DFT results

Ba2NF (P-3m1), under biaxial strain of +1.5% in the (0001) plane
functional: GGA-PBE
perpendicular strain ε_⊥ along the (0001) normal: -0.485 %

Hf2ZrS5Te (P3m1), under biaxial strain of +2.4% in the (0001) plane
functional: PBE+D3(BJ)
perpendicular strain ε_⊥ along the (0001) normal: -1.138 %